DFT results

According to DFT-PBE, PtNiSi3 (Pnma) has a net magnetization of 0.00 μ_B/atom.
At the PW91 level, Li2CoMnO4 (I-4m2) shows a net magnetization of 0.56 μ_B/atom.